Calculated properties

Calculations on a free-standing (110) slab of monoclinic (P21/c) Hf<sub>0.5</sub>Zr<sub>0.5</sub>O<sub>2</sub> with 8 cation layers (layered Hf/Zr ordering, 3 adsorbed HCl per face, 38 Å² surface cell) with r²SCAN+rVV10 (remark: not checked against measurements; sensitive to the arrangement of H) yield a mean bond length of Cl bound to 1 cation (at the face with the lower vacuum level) of 2.50 Å, a mean Bader charge of Cl bound to 1 cation (at the face with the lower vacuum level) of -0.66 e, a mean bond length of Cl bound to 2 cations (at the face with the lower vacuum level) of 2.59 Å, a mean Bader charge of Cl bound to 2 cations (at the face with the lower vacuum level) of -0.68 e, a mean bond length of O bound to 3 cations (at the face with the lower vacuum level) of 2.08 Å and a mean Bader charge of O bound to 3 cations (at the face with the lower vacuum level) of -1.29 e.